First-principles data

With DD-PBE0, we obtain for H_int in a-InGaSnZnO, In:Ga:Sn:Zn = 2:1:1:2 (averaged over sites) (remark: a learned potential made the glass; not checked against measurements; leaves out levels buried in the valence band, so may be too shallow; some of its traps are shallow in r2SCAN, and may ionise in a larger cell) a filled defect level Ed − E_CBM (Kohn-Sham), charge -1, as a hydroxyl beside two trapped electrons of -1.42 eV.